Simulation summary

## amorphous ternary oxide containing indium and zinc in a mole ratio of 2 to 1, O atom (bonded to 3 In and 1 Zn; 3.96 Å from the defect) at interstitial H (charge -1; as a hydroxyl; nearest metals Zn at 2.2 Å, In at 2.3 Å, In at 2.4 Å, In at 2.6 Å and Zn at 2.7 Å)
LAK on r2SCAN geometries results
remark: such values missed their lab check; a learned potential made the glass; it may ionize in a larger cell; metals trap two of the electrons, and in HSE06 such forms are almost never as stable as charge +1; includes a lasting rearrangement of the glass
quadrupole coupling C_Q of ¹⁷O: 3.04 MHz

## amorphous 1:2:1 indium-gallium-zinc oxide, O atom (bonded to 2 In and 2 Ga; to 2 In and 1 Ga without the defect; 3.05 Å from the defect) at an O vacancy with two H 2.2 and 4.7 Å away (charge +2; as one H on metal and a hydroxyl; the missing O was bonded to 2 In, 1 Ga and 1 Zn; the metals nearest to the vacant site are Zn at 2.0 Å, Ga at 2.1 Å, In at 2.5 Å, In at 2.9 Å and Ga at 3.2 Å)
LAK on r2SCAN geometries results
remark: such values missed their lab check; a learned potential made the glass
quadrupole coupling C_Q of ¹⁷O: -3.25 MHz

## amorphous ternary oxide containing gallium and zinc in a mole ratio of 2 to 1, O atom (bonded to 3 Ga; 3.52 Å from the defect) at an O vacancy holding one H (charge +1; as H on metal; the missing O was bonded to 3 Ga; nearest metals Ga at 1.7 Å, Ga at 2.1 Å, Ga at 3.0 Å, Ga at 3.0 Å and Zn at 3.1 Å)
LAK on r2SCAN geometries results
remark: such values missed their lab check; a learned potential made the glass
quadrupole coupling C_Q of ¹⁷O: 4.93 MHz

## amorphous 2:1:3 indium-gallium-zinc oxide, O atom (bonded to 2 In, 1 Ga and 1 Zn at 1.84 to 2.39 Å), defect-free, melt-quenched sample 7
HSE06 on r2SCAN geometries results
remark: such values missed their lab check; a learned potential made the glass
quadrupole coupling C_Q of ¹⁷O: -3.98 MHz

## non-crystalline InGaZnO₄ formed by cooling at 3 kelvin per picosecond, O atom (bonded to 2 Ga and 1 Zn at 1.85 to 2.04 Å), defect-free, melt-quenched sample 6
HSE06 on r2SCAN geometries results
remark: such values missed their lab check; a learned potential made the glass
quadrupole coupling C_Q of ¹⁷O: 4.82 MHz

## amorphous 3:2:1 indium-gallium-zinc oxide, O atom (bonded to 2 In and 1 Ga at 1.82 to 2.27 Å), defect-free, melt-quenched sample 6
r2SCAN results
remark: such values missed their lab check; a learned potential made the glass
quadrupole coupling C_Q of ¹⁷O: 5.23 MHz
field-gradient asymmetry η: 0.44

## amorphous 3:1:1 indium-gallium-zinc oxide, O atom (bonded to 3 In and 1 Ga; 2.85 Å from the defect) at an O vacancy (charge 0; the missing O was bonded to 4 In; nearest metals In at 1.8 Å, In at 2.1 Å, In at 2.4 Å, In at 2.6 Å and In at 3.8 Å)
r2SCAN results
remark: such values missed their lab check; a learned potential made the glass
quadrupole coupling C_Q of ¹⁷O: -2.97 MHz
field-gradient asymmetry η: 0.77

## amorphous 4:1:1 indium-gallium-zinc oxide, O atom (bonded to 4 In; to 3 In without the defect; 3.15 Å from the defect) at an O vacancy (charge +2; the missing O was bonded to 3 In; nearest metals In at 2.3 Å, In at 2.4 Å, In at 2.8 Å, In at 3.6 Å and In at 3.6 Å)
r2SCAN results
remark: such values missed their lab check; a learned potential made the glass; includes a lasting rearrangement of the glass; the sign means little, as η is near 1
quadrupole coupling C_Q of ¹⁷O: 2.78 MHz
field-gradient asymmetry η: 0.98